Computed values

compound	space group	case	theory	ionisation energy EA of the copper acceptor measured from the valence-band edge [eV]	distance of the deepest charge transition level from the closer band edge [eV]
ZnAlAsS	Pmn2_1	Cu_Zn center	r2SCAN, against HSE06's band edges	0.62	0.62